First-principles data

- monoclinic HfO₂(1̄11) hydroxylated to 2.3 bridged and 2.3 terminal OH groups/nm², surface Hf atom (bonded to 6 O, and to Cl of the adsorbate; 1.6 Å below the adsorbate-free surface's top heavy atom; one of 3 alike) beside reacted SiCl4 (split into Cl3Si (on Hf and O) and Cl (on Hf)), θ = 0.76 nm⁻²: r2SCAN+rVV10 (remark: other products may be lower) smallest bond length d(Hf–O) 1.98 Å, longest Hf–O bond length 2.35 Å, r(Hf_surf–Cl_ads) 2.70 Å